{"formula": "Zn2InPN4", "sg": "Pmn21", "xc": "HSE06", "computed least direct gap [eV]": 2.83}
{"formula": "Sm-Rh-Sn compound SmRhSn", "sg": "P-62m", "xc": "r²SCAN", "mean ε2 of the transitions between bands from 800 to 2500 nm": 18.9, "mean absorption of a small sphere in water from 700 to 1350 nm [μm² per μm³]": 5.6, "mean absorption of a small sphere in water from 400 to 700 nm [μm² per μm³]": 12.2}
{"formula": "barium copper oxide Ba3Cu2O5", "sg": "Immm", "case": "gap: HSE06, wavelength: 277, period: 76, width: 23, height: 114", "xc": "Meep, on r2SCAN with the gap of HSE06", "wire-grid extinction ratio at 277 nm [dB]": 3.9, "wire-grid transmittance at 277 nm [%]": 77}
{"formula": "lanthanum cobalt nitride LaCoN3", "sg": "C2/m", "case": "temperature: 900, carriers: electrons, doping: 19", "xc": "r²SCAN", "longitudinal modulus, as AMSET was given it [GPa]": 111}